DFT results

formula & symmetry & system & theory & remark & result \\
\hline
CrHfAs2 & P-3m1 & Mo substituting for Hf, 1 in 8 & mBEEF & - & mean density of states in a window of roughly ±0.4 eV centred on E_F 0.416 states/eV per atom; DOS spin polarization near E_F -0.39 %; total spin magnetic moment of the cell 0.195 Bohr magnetons; maximum local spin moment 3.256 Bohr magnetons \\
Mg3IrCu2 & P-3m1 & (10-10) face, d_slab = 7.6 Å & HSE06 & - & calculated electronic band gap 0.00 eV \\
LaRh6In5 & Cmmm & (010) face, d_slab = 20.4 Å & r2SCAN & - & work function 4.58 eV \\
CaMg2Pd9 & P4/mmm & neutral Ca antisite on the Pd site (site 2 of 4), 24-atom host supercell & PBEsol & - & mean density of states in a window of roughly ±0.4 eV centred on E_F 0.676 states/eV per atom \\
ZrTiSiGe & Pm & neutral missing Si atom (next to 2 Ge, 3 Ti and 4 Zr), 32-atom supercell, elemental reference states & r2SCAN & - & formation energy 2.27 eV \\
KBaHgSb & F-43m & neutral Ba antisite on the K site, 32-atom supercell, elemental reference states & HSE06 & doubtful: it includes the strain energy of another functional's geometry & formation energy -0.47 eV \\
PtNi6Ge & P-6m2 & neutral interstitial N atom, 24-atom host supercell & PBEsol+DMFT & - & maximum long-time d-shell magnetic moment in the paramagnetic phase 0.238 Bohr magnetons; maximum short-time (τ = 0) d-shell moment 1.041 Bohr magnetons \\
LaNiCu11 & P-1 & neutral Ni antisite on the Cu site (next to 8 Cu and 2 Ni), 26-atom host supercell & r2SCAN & - & average outward displacement of the defect's nearest neighbors -0.020 angstrom; maximum atomic displacement in the host lattice 0.048 angstrom \\
Sb2S2Te & R-3m & nanosheet, 1-layer slab & rev-vdW-DF2 & - & calculated electronic band gap 1.10 eV \\
Sc4PS4 & I4/m & (110) face, d_slab = 17.3 Å & HSEsol & - & work function 3.48 eV \\
IrGe4 & P3_121 & Be substituting for Ir, substitution level 1/6 & PBEsol & - & mean density of states in a window of roughly ±0.4 eV centred on E_F 0.295 states/eV per atom \\
CoO8Cl2 & R-3 & nanosheet, 2 layers thick & HSE06 & doubtful & electron effective mass m* 9.25 mₑ \\